Compound	Symmetry	Method	Remark	Result
monoclinic AcMgPTe	P21/c, monoclinic	r²SCAN	-	E_form -1.36 eV atom⁻¹
monoclinic CuFeGe2N4	Pc, monoclinic	HSE	-	atomic volume 11.3 Å³/atom
cubic Sm2Ti2O7	Fd-3m, cubic	r²SCAN	4f moments left out	total magnetic moment per atom 0.00 μ_B/atom
hexagonal LuMgPd	P-62m, hexagonal	r²SCAN	-	G 22 GPa; Young's modulus 61 GPa